With HSE06 (partly with r²SCAN force constants) + T-matrix and Boltzmann transport, we obtain for Gd substituting for Si in 4H-SiC (polytype 4H, cubic (k) Si site, charge state -1, N_def = 1E20 cm^-3, carrier scattering of phonons omitted) (remark: the same calculation in r2SCAN missed its lab check on dopants that give free carriers; the defect's scattering is probably a little low; from a small supercell, whose images affect the defect strongly) a mean phonon-defect scattering rate (2 THz) of 8.0 ns⁻¹, a mean phonon-defect scattering rate (3 THz) of 1200 ns⁻¹, a mean phonon-defect scattering rate (4 THz) of 110 ns⁻¹, a mean phonon-defect scattering rate (6 THz) of 64 ns⁻¹, a mean phonon-defect scattering rate (8 THz) of 92 ns⁻¹ and a mean phonon-defect scattering rate (12 THz) of 90 ns⁻¹.

With transition-state theory on HSE06-D3(BJ)//r²SCAN+rVV10, we obtain for the reaction [C2H3O2]* + MoO2Cl2 → Cl* + [C2H3O2]MoO2Cl at a full inhibitor layer of acetic acid (bound by AcOH + OH* → C2H3O2* + H2O; 3.4 per nm²), less one molecule per cell, on amorphous WO3 with an OH density of 4.1 nm⁻², as a model of native W oxide (in-plane cell area 1.46 nm², pressure of the gas 10 Pa) (remark: not checked against measurements; from a constrained structure, not a true saddle; one patch of a glass that a learned potential made; with estimated vibrations) a log10 of the rate constant of the reaction from the adsorbed state in s⁻¹ (400 °C) of -4.2.

Calculations on a freestanding HfO2 membrane with (110) faces and 8 cation layers, derived from the monoclinic P21/c polymorph (3 × (O → 2 F) per face per cell, cell area 38 Å²) with r²SCAN+rVV10 (remark: not checked against measurements) yield a mean bond length of F bound to 3 cations (inside the film) of 2.19 Å and a mean Bader charge of F bound to 3 cations (inside the film) of -0.77 e.

With a mean-field microkinetic model on RPBE//rev-vdW-DF2 (worse than guessing on published processes), we obtain for thermal ALD of PtSi on Si-terminated PtSi(011) (axes b < a < c) from Pt(acac)2, then SiH4, then H2 (doses: 10 Pa for 2 s then 100 Pa for 10 s then 100 Pa for 10 s, with 5 s purges, acac: acetylacetonate) (remark: this model missed its lab check; the model has no sink for the precursor's carbon, so any that stays limits growth; saturation is unsure, as dense layers rebuild the surface; no growth of PtSi; that may be false, as this functional puts deposition too far uphill) a net Pt growth per cycle (100 °C) of 0.00 atoms/nm², a net Si growth per cycle (100 °C) of 0.00 atoms/nm², a net Pt growth per cycle (200 °C) of 0.00 atoms/nm², a net Si growth per cycle (200 °C) of 0.00 atoms/nm², a net Pt growth per cycle (300 °C) of 0.00 atoms/nm² and a net Si growth per cycle (300 °C) of 0.00 atoms/nm².

With transition-state theory with Eckart tunneling on ωB97M-V//ωB97X-D3(BJ), we obtain for the gas-phase proton-transfer reaction WCl5 + CH3OH → W(CH3O)Cl4 + HCl (remark: this method missed its lab check on rates; overstated, as the saddle lies below the reactants; strong spin-orbit coupling is left out) a log10 of the rate constant in cm³ molecule⁻¹ s⁻¹ (100 °C, high-pressure limit) of -12.9, a log10 of the rate constant in cm³ molecule⁻¹ s⁻¹ (200 °C, high-pressure limit) of -13.1, a log10 of the rate constant in cm³ molecule⁻¹ s⁻¹ (300 °C, high-pressure limit) of -13.2 and a log10 of the rate constant in cm³ molecule⁻¹ s⁻¹ (400 °C, high-pressure limit) of -13.2.

Calculations on the reaction Sn* + 4 F* + SiH4(g) → Sn vacancy + SnHF3(g) + SiH3F(g) at a top Sn atom (originally bonded to 5 O and 1 F) on rutile SnO2(110) fluorinated to a coverage of 9.3 F atoms/nm² (periodic surface cell, 1.29 nm² in area) with r²SCAN+rVV10 (remark: this method missed its lab check on which materials etch; sensitive to the slab's thickness) yield an overall reaction energy per atom removed of 4.93 eV.

With r2SCAN, we obtain for an In atom (with a share of the trapped electrons; neighbours O at 2.13, 2.17 and 2.18 Å; nearest metal In at 2.87 Å; 2.81 Å from the defect) at interstitial H (charge -1; as a hydroxyl; nearest metals Zn at 2.5 Å, Ga at 2.5 Å, In at 2.7 Å, In at 2.8 Å and Ga at 3.0 Å) in amorphous In-Ga-Zn oxide (In:Ga:Zn = 3:2:1) (remark: such values missed their lab check, which had only other elements; a learned potential made the glass; metals trap two of the electrons, and in HSE06 such forms are almost never as stable as charge +1; the sign means little, as η is near 1) a quadrupole coupling C_Q of ¹¹⁵In of -234 MHz and a field-gradient asymmetry η of 0.90.

With r²SCAN-D4//ωB97X-D3(BJ), we obtain for the gas-phase dissociative ionization e⁻ + MeNHNH2 → NH2NHCH2⁺ + H + 2 e⁻ (parent molecule: methylhydrazine) a thermochemical threshold energy at 0 K of 9.71 eV.

Calculations on the gas-phase dissociative ionization e⁻ + NsBu2 → CH3CHNCH(CH3)CH2CH3 + C2H5⁺ + 2 e⁻ (parent molecule: di-sec-butylaminyl radical) with PBE0-D3(BJ)//ωB97X-D3(BJ) (remark: not checked against measurements) yield a thermochemical threshold energy at 0 K of 8.99 eV.

With optB88-vdW//rev-vdW-DF2, we obtain for Cl loss from adsorbed MoO(NH2)Cl3 to give MoO(NH2)Cl2* and Cl* on β-Mo2N(001) with Mo/N termination (remark: this method puts whole depositions too far uphill) a reaction energy (each species adsorbed separately) of -0.84 eV.

Calculations on an O atom (bonded to 2 In and 2 Zn; 2.78 Å from the defect) at an O vacancy (charge 0; the missing O was bonded to 2 In and 2 Zn; nearest metals In at 1.7 Å, Zn at 2.3 Å, In at 2.5 Å, Zn at 2.6 Å and Zn at 3.1 Å) in amorphous InZnO_x (In/Zn = 1/3) with HSE06 on r²SCAN geometries (remark: such values missed their lab check; a learned potential made the glass; it may ionize in a larger cell; includes a lasting rearrangement of the glass; the sign means little, as η is near 1) yield a quadrupole coupling C_Q of ¹⁷O of -3.79 MHz.

Calculations on an O atom (bonded to 2 In and 1 Ga; 3.74 Å from the defect) at interstitial H (charge -1; as a hydroxyl; nearest metals Ga at 2.5 Å, In at 2.7 Å, Ga at 2.8 Å, In at 3.1 Å and Ga at 3.3 Å) in amorphous InGaO_x (In/Ga = 1/1) with HSE06 on r²SCAN geometries (remark: such values missed their lab check; a learned potential made the glass; it may ionize in a larger cell; metals trap two of the electrons, and in HSE06 such forms are almost never as stable as charge +1; includes a lasting rearrangement of the glass) yield a quadrupole coupling C_Q of ¹⁷O of 5.56 MHz.

With PBEsol, we obtain for polar o-ZrO2 with 6.25% of the cations replaced by Gd and 1.56% of the O sites left vacant as compensation ((111)-oriented film, ε = +2% (biaxial), one Zr30Gd2O63 special quasirandom structure, monodomain, x1 along the long cell axis, x3 along P referenced to fluorite) (remark: not checked against measurements; functionals disagree widely) a piezoelectric constant e33 of -0.67 C/m².

Calculations on the aqueous cleavage of the Si-O bond of Si(NH2)2(OH)-OSiH3 (a cluster model of silicon oxynitride) by H3PO4 (3 further explicit waters, etchant at 1 mol/L, an alternative to the lowest path found, associative path) with PBE0-D3(BJ)/SMD//B3LYP-D4 (remark: this method missed its lab check) yield a Gibbs energy barrier at 25 °C (largest rise from the reactants or any minimum reached first) of 82.7 kJ/mol.

Calculations on adsorbed H2O2 on bare amorphous InGaZnO4 (adsorbed without dissociation, 0.86/nm²) with rev-vdW-DF2//r²SCAN+rVV10 (remark: not checked against measurements; one small patch, and a learned potential made the glass; at best metastable, as a reacted form is lower in r2SCAN+rVV10) yield an adsorption energy (negative if bound) of -1.28 eV.

Calculations on the gas-phase electron-impact dissociative ionization e + La(SH)2 → La(SH)⁺ + SH + 2e with B2GP-PLYP-D3(BJ)//ωB97X-D3(BJ) (remark: not checked against measurements) yield a thermochemical threshold energy at 0 K of 9.52 eV.